trigonal divanadium carbide (P-3m1, no. 164)
functional: PBEsol+DMFT
largest lasting moment of a d shell in the paramagnet: 0.095 μB
largest instantaneous moment of a d shell: 1.770 μB
mass enhancement of the quasiparticles: 1.211

tetragonal FeInO4 (I4_1md, no. 109)
functional: PBEsol+DMFT
largest lasting moment of a d shell in the paramagnet: 2.911 μB
largest instantaneous moment of a d shell: 3.176 μB